DFT results

| Crystal | Symmetry | System | Method | Wire-grid extinction ratio at 193 nm [dB] | Wire-grid transmittance at 193 nm [%] |
|---|---|---|---|---|---|
| Sc2SiSe | R-3m, no. 166 | - | Meep, on r2SCAN | 20.0 | 28 |
| IrSbSe4 | P2_1/c, no. 14 | - | Meep, on r2SCAN+rVV10 with the gap of HSE06 | 16.6 | 28 |
| InGa4 | Imma | - | Meep, on r2SCAN | 1.3 | 31 |
| Ti5Te4 | I4/m, no. 87 | - | Meep, on r2SCAN | 25.8 | 29 |
| Ba8In2Ga | C2/m, no. 12 | - | Meep, on r2SCAN | -2.2 | 10 |
| ZrCo3Si2 | C2/m, no. 12 | gap: HSE06, wavelength: 193, period: 100, width: 30, height: 150 | Meep, on r2SCAN | 23.6 | 29 |
| LaRhBi2 | P4/nmm, no. 129 | - | Meep, on r2SCAN+rVV10 | 20.6 | 28 |
| Mg3NiO4 | Pm-3m, no. 221 | - | Meep, on r2SCAN with the gap of HSE06 | 18.8 | 27 |